Calculated properties

With ωB97X-D3(BJ), we obtain for the entrance-channel complex of the gas-phase protolysis reaction Pt(acac)2 + (CH₃)₂NNH₂ = Pt(CH₃N(CH₃)NH)(acac) + Hacac (singlet; Hacac: acetylacetone (enol), acac: acetylacetonate) a Pt-O distance (bond that the reaction breaks) of 1.99 Å, a Pt-O Mayer bond order (bond that the reaction breaks) of 1.20, a H-N distance (bond that the reaction breaks) of 1.02 Å, a H-N Mayer bond order (bond that the reaction breaks) of 0.99, a Pt-N distance (bond that the reaction forms) of 4.32 Å and a Pt-N Mayer bond order (bond that the reaction forms) of 0.00. With ωB97X-D3(BJ), we obtain for the product complex of the gas-phase silylation Pt(acac)2 + SiHCl3 → Pt(SiCl3)(acac) + Hacac (singlet; Hacac: acetylacetone (enol), acac: acetylacetonate) a Pt-O distance (bond that the reaction breaks) of 2.04 Å, a Pt-O Mayer bond order (bond that the reaction breaks) of 0.44, a H-Si distance (bond that the reaction breaks) of 3.65 Å, a H-Si Mayer bond order (bond that the reaction breaks) of 0.00, a Pt-Si distance (bond that the reaction forms) of 2.24 Å and a Pt-Si Mayer bond order (bond that the reaction forms) of 1.15.